Simulation summary

HSE06 (partly with r²SCAN force constants) + T-matrix run on diamond cubic silicon, Zn substitutional, uncharged, 2 unpaired e⁻ (remark: not checked against measurements; leaves out scattering by the defect's spin or reorientation; rough, as its electronic state depends on the k-points) finished: ν_res for phonon scattering = 2.7 THz